compound	case	method	remark	activation energy from the adsorbed reactant [eV]
decomposition of adsorbed Mo(CH2CHCH2)(CO)2 to adsorbed Mo(CO)2 and adsorbed CH2CHCH2 on the Mo(110) surface	-	r2SCAN+rVV10//rev-vdW-DF2	the same calculation in rev-vdW-DF2 missed its lab check; the barrier may be too low, as DFT didn't follow the whole path	0.68
the reaction cyclo[C(CH2CH3)CH(O)CHCHCHCH]* → PhEt* + O* on Ru(10-15)	PhEt: ethylbenzene	optB88-vdW//rev-vdW-DF2	the same calculation in rev-vdW-DF2 missed its lab check	0.16